hybrid DFT (HSE06) gives Cs_{Rb} (site 1 of 3) in ordered Rb1.5K0.5AuSb [Pm] (site fraction 1/12) a calculated widest gap in the density of states around EF of 1.548 eV and a calculated energy of the lowest unoccupied state relative to the highest occupied state of 1.548 eV.
hybrid DFT (HSE06) predicts that Rh_{Ge} in orthorhombic GeSe (site fraction 1/16) (remark: doubtful) has a calculated widest gap in the density of states around EF of 0.728 eV. Experiment gives undoped GeSe (orthorhombic distorted rocksalt, Pnma) a band gap of 1.1 eV.